DFT results

crystal & space group & functional & result \\
\hline
Mn6NiPt & P4/mmm, no. 123 & r2SCAN meta-GGA & interband part of Im ε(ω) at a photon energy of 0.5 eV 18; interband part of Im ε(ω) at a photon energy of 0.75 eV 23; interband part of Im ε(ω) at a photon energy of 1 eV 24; interband part of Im ε(ω) at a photon energy of 1.25 eV 25; interband part of Im ε(ω) at a photon energy of 1.5 eV 26; interband part of Im ε(ω) at a photon energy of 2 eV 22 \\
Hf5Ti & P-62m, no. 189 & r2SCAN meta-GGA & interband part of Im ε(ω) at a photon energy of 0.5 eV 20; interband part of Im ε(ω) at a photon energy of 0.75 eV 38; interband part of Im ε(ω) at a photon energy of 1 eV 44; interband part of Im ε(ω) at a photon energy of 1.25 eV 31; interband part of Im ε(ω) at a photon energy of 1.5 eV 30; interband part of Im ε(ω) at a photon energy of 2 eV 26 \\
Zr8ON2 & C2/m, no. 12 & r2SCAN meta-GGA & interband part of Im ε(ω) at a photon energy of 3 eV 13; interband part of Im ε(ω) at a photon energy of 5 eV 7.8 \\
InZr4Te8 & R-3m, no. 166 & r²SCAN+rVV10 & interband part of Im ε(ω) at a photon energy of 0.5 eV 11; interband part of Im ε(ω) at a photon energy of 0.75 eV 12; interband part of Im ε(ω) at a photon energy of 1 eV 13; interband part of Im ε(ω) at a photon energy of 1.25 eV 14; interband part of Im ε(ω) at a photon energy of 1.5 eV 18; interband part of Im ε(ω) at a photon energy of 2 eV 8.0 \\
Co8MnS8 & Fm-3m, no. 225 & r2SCAN meta-GGA & interband part of Im ε(ω) at a photon energy of 3 eV 7.4; interband part of Im ε(ω) at a photon energy of 5 eV 3.3 \\
delta-Ni3Sb & - & r2SCAN meta-GGA & interband part of Im ε(ω) at a photon energy of 0.5 eV 40; interband part of Im ε(ω) at a photon energy of 0.75 eV 29; interband part of Im ε(ω) at a photon energy of 1 eV 24; interband part of Im ε(ω) at a photon energy of 1.25 eV 22; interband part of Im ε(ω) at a photon energy of 1.5 eV 20; interband part of Im ε(ω) at a photon energy of 2 eV 13 \\
MgAg3Al2 & P63/mmc, no. 194 & r2SCAN meta-GGA & interband part of Im ε(ω) at a photon energy of 0.5 eV 74; interband part of Im ε(ω) at a photon energy of 0.75 eV 75; interband part of Im ε(ω) at a photon energy of 1 eV 47; interband part of Im ε(ω) at a photon energy of 1.25 eV 24; interband part of Im ε(ω) at a photon energy of 1.5 eV 21; interband part of Im ε(ω) at a photon energy of 2 eV 19 \\
PdI2Br & Pmmn, no. 59 & r²SCAN+rVV10 & interband part of Im ε(ω) at a photon energy of 3 eV 5.6; interband part of Im ε(ω) at a photon energy of 5 eV 1.7 \\
HfTiFe & Imma, no. 74 & r2SCAN meta-GGA & interband part of Im ε(ω) at a photon energy of 3 eV 15; interband part of Im ε(ω) at a photon energy of 5 eV 7.8 \\
YMg2Cu4 & I4/mmm, no. 139 & r2SCAN meta-GGA & interband part of Im ε(ω) at a photon energy of 0.5 eV 63; interband part of Im ε(ω) at a photon energy of 0.75 eV 38; interband part of Im ε(ω) at a photon energy of 1 eV 35; interband part of Im ε(ω) at a photon energy of 1.25 eV 31; interband part of Im ε(ω) at a photon energy of 1.5 eV 25; interband part of Im ε(ω) at a photon energy of 2 eV 10 \\
CaZrRh & P4/nmm, no. 129 & r2SCAN meta-GGA & interband part of Im ε(ω) at a photon energy of 3 eV 12; interband part of Im ε(ω) at a photon energy of 5 eV 8.8 \\
Zr2Fe3Co & R-3m & r2SCAN meta-GGA & interband part of Im ε(ω) at a photon energy of 0.5 eV 52; interband part of Im ε(ω) at a photon energy of 0.75 eV 34; interband part of Im ε(ω) at a photon energy of 1 eV 32; interband part of Im ε(ω) at a photon energy of 1.25 eV 36; interband part of Im ε(ω) at a photon energy of 1.5 eV 36; interband part of Im ε(ω) at a photon energy of 2 eV 25 \\
AcPt2Pb & Pmma, no. 51 & r2SCAN meta-GGA & interband part of Im ε(ω) at a photon energy of 0.5 eV 56; interband part of Im ε(ω) at a photon energy of 0.75 eV 42; interband part of Im ε(ω) at a photon energy of 1 eV 28; interband part of Im ε(ω) at a photon energy of 1.25 eV 22; interband part of Im ε(ω) at a photon energy of 1.5 eV 22; interband part of Im ε(ω) at a photon energy of 2 eV 20 \\
NdAsS & Pnma, no. 62 & r2SCAN meta-GGA & interband part of Im ε(ω) at a photon energy of 3 eV 8.8; interband part of Im ε(ω) at a photon energy of 5 eV 10 \\
Na3PtSb2 & Immm & r²SCAN+rVV10 & interband part of Im ε(ω) at a photon energy of 0.5 eV 3.7; interband part of Im ε(ω) at a photon energy of 0.75 eV 2.8; interband part of Im ε(ω) at a photon energy of 1 eV 1.7; interband part of Im ε(ω) at a photon energy of 1.25 eV 2.7; interband part of Im ε(ω) at a photon energy of 1.5 eV 9.4; interband part of Im ε(ω) at a photon energy of 2 eV 9.5 \\
Y8C3NS4 & R-3m & r2SCAN meta-GGA & interband part of Im ε(ω) at a photon energy of 3 eV 4.6; interband part of Im ε(ω) at a photon energy of 5 eV 6.7 \\
Rb2Mo3As3 & P-6m2, no. 187 & r²SCAN+rVV10 & interband part of Im ε(ω) at a photon energy of 0.5 eV 7.0; interband part of Im ε(ω) at a photon energy of 0.75 eV 2.0; interband part of Im ε(ω) at a photon energy of 1 eV 2.8; interband part of Im ε(ω) at a photon energy of 1.25 eV 6.1; interband part of Im ε(ω) at a photon energy of 1.5 eV 7.0; interband part of Im ε(ω) at a photon energy of 2 eV 11 \\
NiPd3Ga2 & Ibam, no. 72 & r2SCAN meta-GGA & interband part of Im ε(ω) at a photon energy of 0.5 eV 45; interband part of Im ε(ω) at a photon energy of 0.75 eV 21; interband part of Im ε(ω) at a photon energy of 1 eV 16; interband part of Im ε(ω) at a photon energy of 1.25 eV 13; interband part of Im ε(ω) at a photon energy of 1.5 eV 13; interband part of Im ε(ω) at a photon energy of 2 eV 17 \\
ZrTa2Ru2 & Cmcm, no. 63 & r2SCAN meta-GGA & interband part of Im ε(ω) at a photon energy of 3 eV 23; interband part of Im ε(ω) at a photon energy of 5 eV 14 \\
AgGa6Al2 & P-6m2, no. 187 & r2SCAN meta-GGA & interband part of Im ε(ω) at a photon energy of 0.5 eV 314; interband part of Im ε(ω) at a photon energy of 0.75 eV 116; interband part of Im ε(ω) at a photon energy of 1 eV 75; interband part of Im ε(ω) at a photon energy of 1.25 eV 53; interband part of Im ε(ω) at a photon energy of 1.5 eV 34; interband part of Im ε(ω) at a photon energy of 2 eV 14 \\
Ca2Pt4AgSb3 & P-4m2, no. 115 & r2SCAN meta-GGA & interband part of Im ε(ω) at a photon energy of 3 eV 11; interband part of Im ε(ω) at a photon energy of 5 eV 6.4 \\
Fe2Co3Ge & P-3m1, no. 164 & r2SCAN meta-GGA & interband part of Im ε(ω) at a photon energy of 0.5 eV 15; interband part of Im ε(ω) at a photon energy of 0.75 eV 9.1; interband part of Im ε(ω) at a photon energy of 1 eV 12; interband part of Im ε(ω) at a photon energy of 1.25 eV 18; interband part of Im ε(ω) at a photon energy of 1.5 eV 23; interband part of Im ε(ω) at a photon energy of 2 eV 21 \\
Ba4Ni3C5 & C2/m, no. 12 & r2SCAN meta-GGA & interband part of Im ε(ω) at a photon energy of 0.5 eV 20; interband part of Im ε(ω) at a photon energy of 0.75 eV 20; interband part of Im ε(ω) at a photon energy of 1 eV 12; interband part of Im ε(ω) at a photon energy of 1.25 eV 8.2; interband part of Im ε(ω) at a photon energy of 1.5 eV 8.8; interband part of Im ε(ω) at a photon energy of 2 eV 9.8 \\
BaCaPd4In2 & P-6m2, no. 187 & r2SCAN meta-GGA & interband part of Im ε(ω) at a photon energy of 0.5 eV 80; interband part of Im ε(ω) at a photon energy of 0.75 eV 27; interband part of Im ε(ω) at a photon energy of 1 eV 13; interband part of Im ε(ω) at a photon energy of 1.25 eV 7.1; interband part of Im ε(ω) at a photon energy of 1.5 eV 5.2; interband part of Im ε(ω) at a photon energy of 2 eV 8.1 \\